First-principles data

r2SCAN meta-GGA gives an O atom (bonded to 1 In and 3 Zn; 3.81 Å from the defect) at an O vacancy (charge +2; the missing O was bonded to 1 Ga and 2 Zn; nearest metals Zn at 1.9 Å, Ga at 2.1 Å, Zn at 2.6 Å, Zn at 2.8 Å and Zn at 3.3 Å) in a-InGaZnO4 (remark: not checked against measurements; a learned potential made the glass; without the cell's charged background, about 0.2 eV higher per unit of positive charge; with the core hole its sign may differ) an O 1s XPS binding energy shift (initial-state approximation) referenced to the mean of all O sites in the defect-free film of -0.20 eV and a defect-induced initial-state shift in the O 1s binding energy of the same atom of -0.41 eV.